NaAuSe₂(100) (P2₁/c), 13.6 Å film
functional: DFT (r2SCAN)
average nearest-neighbor distance: 2.599 Å
slab thickness d between the centres of the outermost atoms: 12.47 Å
shortest interatomic contact: 2.487 Å

Nb4Ru5Zn (P4/mmm), (101) surface, 12.3 Å film
functional: MACE-MPA-0 (machine-learned potential)
γ_surf: 2.24 J/m²

CaNi₂(101̄0) (P6₃/mmc), 4.3 Å film
functional: DFT (r2SCAN)
remark: doubtful
γ_surf: 0.99 J/m²

NbCo₂Al₃ (P4/mmm), neutral Nb_Al defect (8-fold site), 24-atom cell, from the pure elements
functional: hybrid DFT (HSE06)
remark: doubtful: it includes the strain energy of another functional's geometry
energy of formation: 1.54 eV

Nb₅VNi₂ (P4̄m2)
functional: hybrid DFT (HSE06)
DOS within ~0.4 eV of E_F: 0.841 states/eV per atom
mixing energy relative to V₃Ni and Nb₃Ni in the Pm3̄n structure: 30.20 meV per atom

Co5PdNi6 (Cmmm), neutral Co vacancy (site 2 of 3), 36-atom cell, from the pure elements
functional: r2SCAN+rVV10
remark: doubtful: it includes the strain energy of another functional's geometry
energy of formation: 1.88 eV

NpSe₃ (P2₁/m)
functional: rVV10
net magnetic moment μ: 0.75 μB/atom

Sr₃La₃ScSe₈ (R3̄m), neutral V_Se defect (6-fold site), 30-atom cell, from the pure elements
functional: DFT (r2SCAN)
energy of formation: 5.20 eV

InBr2 (Pnna), (001) surface, 10.3 Å film
functional: DFT (r2SCAN)
electron affinity χ: 3.78 eV

Ba2SrO3 (Fddd)
functional: DFT (PBEsol)
K_0: 81 GPa

YAg₂Al₂ (Fmmm)
functional: DFT (PBEsol)
atomic volume: 19.6 A^3/atom

ordered V₂In₀.₅Al₀.₅C(112̄0) (P6̄m2), 5.9 Å film
functional: DFT (r2SCAN)
work function Φ: 4.00 eV